DFT results

compound & symmetry & system & theory & result \\
\hline
Pt$_2$Y$_2$O$_7$ & Fd-3m & strontium-on-yttrium substitution (Sr$_{\mathrm{Y}}$) & the study of a defect in DD-RSH-CAM (with r2SCAN's lattice and size correction) & defect's donor level by DD-RSH-CAM, below the conduction-band bottom 3.39 eV; defect's acceptor level by DD-RSH-CAM, above the valence-band top 0.83 eV; defect's deepest level by DD-RSH-CAM, from the nearer band edge 0.83 eV \\
TiSi(P2O7)2 & P-3 & - & HSE06 hybrid DFT & computed band gap 5.07 eV \\